When CsMn2Sb2 in Pmmn is calculated with DFT (r2SCAN), the magnetic moment is 0.00 μB per atom.